HSE06 run on Pb2GeO4 (space group P42/mbc, #135) finished: computed E_gap = 2.85 eV
HSE06 run on MgSiTeO6 (space group P-31c, #163) finished: computed E_gap = 5.41 eV